GGA-PBE predicts that the (010) surface of monoclinic HfO2 (space group P21/c) (5.2 Å film) has an ionization energy of 3.87 eV.

TPSS gives a sheet of MgCl2 (space group Pmma) (2 layers) an electron affinity of 2.81 eV.

PBE+D3(BJ)+SOC gives a two-dimensional crystal of InS (space group P63/mmc) (1 layer) an ionization energy of 6.41 eV.

GGA-PBE predicts that an indium atom occupying a silicon lattice site (next to 6 Cu and 3 Sc) in ScCuSi (space group P-62m) (1 in 9) has a substitution energy of 1.11 eV.

GGA-PBEsol predicts that Cd2Zn2SeS3 (space group Fmm2) (remark: doubtful: it includes the strain energy of another functional's geometry) has an energy of mixing from CdZnS2 and CdZnSe2 in the P-4m2 structure of 3.881 meV/atom.

GGA-PBE gives an indium atom occupying a germanium lattice site (site 6 of 8) in Ge2Si (space group P3m1) (12.5% In) a lattice constant a of 4.028 Å, a lattice constant c of 20.09 Å, a mean distance from the doped site to its 4 nearest neighbours of 2.624 Å and a change in volume per atom of 3.808 %.

GGA-PBE gives a two-dimensional crystal of WMoO6 (space group Pmn21) (1 layer) (remark: doubtful) an ionization energy of 8.77 eV.

PBE+D3 gives Mg2SSe (space group R-3m) a calculated widest gap near the Fermi level of 1.775 eV and a calculated gap between filled and empty levels of 1.775 eV.

r²SCAN predicts that TiTaGe2Si2(110) surface (space group F222) (8.5 Å film) (remark: doubtful: it includes the strain energy of another functional's geometry) has a surface energy of 2.19 J/m².

GGA-PBE predicts that MgInAlO4 (space group R3m) has an electron effective mass of 0.31 electron masses.

rev-vdW-DF2 gives a chromium atom occupying a tungsten lattice site in WMoSe4 (space group P-6m2) (1 in 4) (remark: doubtful) a lattice constant a of 3.293 Å, a lattice constant c of 13.02 Å, a mean distance from the doped site to its 6 nearest neighbours of 2.469 Å and a change in volume per atom of -0.929 %.

GGA-PBEsol predicts that a phosphorus atom occupying a silicon lattice site in 3C-SiC (space group F-43m) (1 in 16) has a lattice constant a of 4.348 Å, a mean distance from the doped site to its 4 nearest neighbours of 1.818 Å and a change in volume per atom of -0.793 %.

PET-OMat-S (machine-learned potential) gives Mg3Cd5Zn2S6Se4 (space group P1) a volume of 25.3 Å³ per atom.

DFT-LDA predicts that a two-dimensional crystal of α-TiNBr (space group Pmmn) (2 layers) has a cleavage energy of 0.15 J/m².

PBE+D3(BJ) gives a two-dimensional crystal of Mg2SnBr6 (space group C2/m) (1 layer) a cleavage energy of 0.19 J/m².

PBE+D3(BJ) gives a two-dimensional crystal of TlGaSeTe (space group R3m) (1 layer) a calculated smallest direct gap of 1.351 eV.

GGA-PBEsol predicts that a neutral single vacancy in face-centered cubic Ti (27-atom cell) has a density of states within about 0.4 eV of the Fermi level of 1.587 states/eV per atom.

r²SCAN+D3(BJ) predicts that a neutral H interstitial in NiTeSe (space group P3m1) (27-atom cell) has a density of states within about 0.4 eV of the Fermi level of 0.442 states/eV per atom.

r²SCAN gives a silicon atom occupying a carbon lattice site in HfNbC2 (space group P3m1) (1 in 18) a substitution energy of 1.86 eV.

DFT-LDA gives a neutral selenium-site vacancy (site 1 of 4) in ZrSnSe4 (space group P-3m1) (36-atom cell, from the pure elements) (remark: doubtful: it includes the strain energy of another functional's geometry) a formation energy of 1.27 eV.

r²SCAN gives the (11-20) surface of NaLaO2 (space group R-3m) (5.4 Å film) an electron affinity of 1.19 eV.

GGA-PBEsol gives Co2NiSi6 (space group P-3m1) a volume of 12.6 Å³ per atom.

GGA-PBEsol predicts that Ge3Si (space group C2/m) has a formation energy of 0.03 eV per atom.

MACE-MPA-0 (machine-learned potential) predicts that a neutral magnesium-on-germanium antisite in MgGa2GeN4 (space group Pmm2) (32-atom cell, from the pure elements) has a formation energy of 0.61 eV.